Simulation summary

MgO (Fm-3m), (B_Mg–Ga_Mg) defect complex, charge +1, spin 1/2, about Cs symmetry, nucleus: Mg with 6 O at 2.04 to 2.12 Å and 1 B at 2.53 Å, 2.53 Å from the atom with the most spin by PBEsol on HSE06 geometries (remark: this charge is never the stable one; the isotropic part lacks core polarization) -> isotropic part of the ²⁵Mg hyperfine tensor -6.70 MHz, anisotropic ²⁵Mg hyperfine coupling constant b (A∥ = a + 2b) -0.13 MHz